CsLiAlSb2 (C2/m, No. 12); r2SCAN+rVV10; nearest-neighbour Al–Sb distance 2.67 Å; nearest-neighbour Li–Sb distance 2.77 Å; shortest Cs–Cs distance 3.81 Å
NaAg2IrBr8 (P-1, No. 2); r2SCAN+rVV10; PDOS(EF) of silver 4d orbitals per eV per atom of Ag 0.30; PDOS(EF) of iridium 5d orbitals per eV per atom of Ir 0.35; PDOS(EF) of bromine 4p orbitals per eV per atom of Br 0.23